Task: estimate the HSE result for a Si dangling bond (backed by three Si, a centre of the Pb family) near the interface of Si2N2O on (001) silicon (0.8 Å into the Si from interface 1, total charge +1, reaction: among the atoms of Si-H + H in a bond of the channel, a step that breaks Si-H and forms Si-Si and H-H) (remark: one path at one site in one model; a more direct path may be much lower; the H2 is bound to the site; this method missed its lab check).
Answer: forward energy barrier 1.14 eV and barrier height for the reverse reaction 0.57 eV

Task: estimate the rev-vdW-DF2 result for substitutional Ni at a site 2.1 Å below the Mo(110) surface (remark: this method missed its lab check on pure metals).
Answer: substitution energy relative to bulk Mo and ferromagnetic bulk Ni 0.78 eV and energy change on moving the impurity to this site from an equivalent site 4.4 Å below the surface -0.07 eV

Task: estimate the DD-RSH-CAM result for Cr_i in Ge (remark: this charge state isn't settled).
Answer: d_min(Cr–Ge), q = +1 2.56 Å

Task: estimate the r2SCAN-D4//ωB97X-D3(BJ) result for the gas-phase dissociative ionization e⁻ + MeCp → C6H6 (SMILES CC1=CC=C[C]1) + H⁺ + 2 e⁻ (parent molecule: methylcyclopentadienyl radical) (remark: not checked against measurements).
Answer: 0 K thermochemical threshold energy 18.29 eV

Q: What does B2GP-PLYP-D3(BJ)//ωB97X-D3(BJ) give for the gas-phase dissociative electron attachment e⁻ + nBuSH → CH2CH2SH⁻ (as loosely held pieces) + C2H5 (parent molecule: 1-butanethiol) (remark: not checked against measurements)?
A: The 0 K thermochemical threshold energy is 1.59 eV.

Task: estimate the transition-state theory on r2SCAN+rVV10 result for the reaction O-H* + Ti(NMe2)4 → O-Ti(NMe2)3* + HNMe2 (Ti(NMe2)4 = tetrakis(dimethylamido)titanium) on Cu2O(100) with 5.6 bridging OH per nm² (a model of copper's native oxide) (1.43 nm² cell, gas at 10 Pa) (remark: this method missed its lab check on sticking probabilities).
Answer: Arrhenius activation energy E_a with the adsorbed state as initial state, T = 250 °C 0.10 eV, log10(ν / s⁻¹) of the reaction out of the adsorbed state at 250 °C 10.6, log10[k(250 °C)/s⁻¹] for the adsorbed precursor state reacting 9.6, log10 k_r (reverse reaction, k_r in s⁻¹) at 250 °C 6.9 and log10 of the reactive sticking coefficient at 250 °C 0.0

Q: What does transition-state theory on optB88-vdW//r2SCAN+rVV10 give for the reaction CHO2* + H2 → HCOOH + H* at a full inhibitor layer of HCOOH (bound by HCOOH + OH* → CHO2* + H2O; 1.4 per nm²) on amorphous SiO2 with a methylated surface, used as a model of SiOCH, having 2.8 Si-CH3 and 1.4 OH per square nanometer (in-plane cell area 1.45 nm², pressure of the gas 10 Pa) (remark: r2SCAN+rVV10 missed its lab check on layers' densities and losses; one patch of a glass that a learned potential made; the slab may have a lower form)?
A: The Arrhenius activation energy E_a with the adsorbed state as initial state, T = 250 °C is 1.89 eV, the log10[k(250 °C)/s⁻¹] for the adsorbed precursor state reacting is -9.1, the log10 k_r (reverse reaction, k_r in s⁻¹) at 250 °C is 1.7 and the log10 of the reactive sticking coefficient at 250 °C is -20.8.

Task: estimate the r2SCAN+rVV10 result for one gold atom adsorbed on the bare (0001) face of β-phase Si3N4 (no chemical reaction with the support) (remark: this method missed its lab check; the surface is metastable, as it has a lower form).
Answer: binding energy relative to the free atom (positive = bound) 2.78 eV

Q: What does rev-vdW-DF2 give for cleavage of hydrogen from surface-bound SiHBr3, with SiBr3 and H both staying adsorbed, on C54-TiSi2(111) terminated by silicon (remark: not checked against measurements)?
A: The surface reaction energy ΔE, each adsorbate in its own cell is -0.88 eV.

Q: What does ωB97M-V//ωB97X-D3(BJ) give for gaseous CBr (name: bromomethylidyne radical)?
A: The C 2p weight in the hole orbital created by vertical ionization is 75 %, the Br 4p weight in the hole orbital created by vertical ionization is 21 % and the r_rms (ionized orbital, vertical ionization) is 1.4 Å.

Q: What does r²SCAN give for the N_O defect in a-In-Zn-O (In/Zn = 1/1) (O site whose first coordination shell was Zn at 1.93, 1.95 and 2.18 Å plus In at 2.05 Å) (remark: a learned potential made the glass; not checked against measurements, and a related check on crystals missed; one site in one model; in a larger cell the conduction band may take its electrons)?
A: The energy of the oxygen vacancy filling reaction with half a molecule of N2 (defect charge 0 unfilled and -1 filled, Fermi level at the conduction band minimum, negative if favoured) is 1.40 eV and the energy of the oxygen vacancy filling reaction with half a molecule of N2 (defect charge +2 unfilled and -1 filled, Fermi level at the conduction band minimum, negative if favoured) is 2.15 eV.

Task: estimate the PBEsol ΔSCF on r2SCAN+rVV10 geometries result for a Si atom (in C3H9Si; bonded to 3 C, and to O of the surface) of reacted SiMe3Cl (split into C3H9Si (on O) and Cl (on Zn)) on (0001)-oriented wurtzite-phase ZnO, surface-hydroxylated to 5.6 bridging OH groups/nm² (surface coverage 0.92 nm⁻²) (remark: not checked against measurements; the slab has an unscreened polarization field; other products may be lower).
Answer: Si 2p3/2 BE shift referenced to Si attached to 3 C and one Cl in chlorotrimethylsilane vapor -3.38 eV